{"compound": "orthorhombic GaZn2Cu3", "space_group": "Cmmm", "method": "r²SCAN", "modulus of the gallium nuclear quadrupole coupling e²Qq/h [MHz]": 7.58, "position of the highest-frequency peak in the gallium NQR spectrum [MHz]": 3.80}
{"compound": "tetragonal Zn4Pt3PdSr2", "space_group": "P-4m2", "method": "r²SCAN", "modulus of the palladium nuclear quadrupole coupling e²Qq/h [MHz]": 151, "position of the highest-frequency peak in the palladium NQR spectrum [MHz]": 45.3}
{"compound": "monoclinic C11H19NO", "space_group": "P21", "method": "r2SCAN+rVV10", "modulus of the nitrogen nuclear quadrupole coupling e²Qq/h [MHz]": 4.00, "position of the highest-frequency peak in the nitrogen NQR spectrum [MHz]": 3.22}
{"compound": "triclinic CuPbTl2F6", "space_group": "P-1", "method": "r2SCAN+U", "modulus of the copper nuclear quadrupole coupling e²Qq/h [MHz]": 125, "position of the highest-frequency peak in the copper NQR spectrum [MHz]": 62.7}
{"compound": "hexagonal AlPdHf", "space_group": "P-62c", "method": "r²SCAN", "modulus of the aluminum nuclear quadrupole coupling e²Qq/h [MHz]": 3.79, "position of the highest-frequency peak in the aluminum NQR spectrum [MHz]": 1.07}
{"compound": "monoclinic ScKBr4", "space_group": "C2/c", "method": "r2SCAN+rVV10", "modulus of the scandium nuclear quadrupole coupling e²Qq/h [MHz]": 6.98, "position of the highest-frequency peak in the scandium NQR spectrum [MHz]": 1.46}
{"compound": "orthorhombic WCaSr2O6", "space_group": "Pmmn", "method": "r²SCAN", "modulus of the calcium nuclear quadrupole coupling e²Qq/h [MHz]": 1.04, "position of the highest-frequency peak in the calcium NQR spectrum [MHz]": 0.202, "electric field gradient (EFG) V_zz at tungsten nuclei [×10²¹ V/m²]": 3.63, "(V_xx − V_yy)/V_zz at the W site": 0.56}
{"compound": "tetragonal GaMnCoSe4", "space_group": "P4122", "method": "r²SCAN", "modulus of the manganese nuclear quadrupole coupling e²Qq/h [MHz]": 5.60, "position of the highest-frequency peak in the manganese NQR spectrum [MHz]": 1.60, "electric field gradient (EFG) V_zz at gallium nuclei [×10²¹ V/m²]": 0.72, "(V_xx − V_yy)/V_zz at the Ga site": 0.54, "modulus of the gallium nuclear quadrupole coupling e²Qq/h [MHz]": 2.97, "position of the highest-frequency peak in the gallium NQR spectrum [MHz]": 1.56}
{"compound": "orthorhombic Ni3ScB2", "space_group": "Imma", "method": "r²SCAN", "modulus of the boron nuclear quadrupole coupling e²Qq/h [MHz]": 0.678, "position of the highest-frequency peak in the boron NQR spectrum [MHz]": 0.382}
{"compound": "hexagonal V3AsTe3", "space_group": "P63/m", "method": "r²SCAN", "modulus of the arsenic nuclear quadrupole coupling e²Qq/h [MHz]": 17.2, "position of the highest-frequency peak in the arsenic NQR spectrum [MHz]": 8.61, "electric field gradient (EFG) V_zz at tellurium nuclei [×10²¹ V/m²]": -9.50, "(V_xx − V_yy)/V_zz at the Te site": 0.70}
{"compound": "tetragonal ordered LaGa0.5Al3.5", "space_group": "P-4m2", "method": "r²SCAN", "modulus of the gallium nuclear quadrupole coupling e²Qq/h [MHz]": 20.6, "position of the highest-frequency peak in the gallium NQR spectrum [MHz]": 10.3}
{"compound": "tetragonal Zn2PtPd", "space_group": "P4/mmm", "method": "r²SCAN", "modulus of the zinc nuclear quadrupole coupling e²Qq/h [MHz]": 6.02, "position of the highest-frequency peak in the zinc NQR spectrum [MHz]": 1.81}